Computed values

Q: What does r2SCAN+rVV10 with HSE06 band edges give for Mo(110)/CdCl₂(0001), fit 2 (remark: this method failed a lab check: a barrier's change between two metals on one substrate)?
A: The n-type Schottky barrier height is 0.622 eV and the p-type Schottky barrier height is 4.24 eV.